First-principles data

| formula | case | method | remark | longest O-C bond length in the adsorbate [Å] |
|---|---|---|---|---|
| CO₂ adsorbed on O-precovered Ru(101̄5) with 14.8 O atoms per nm² | surface cell area 1.35 nm² | rev-vdW-DF2 | the search may have missed a lower arrangement of the layer | 1.18 |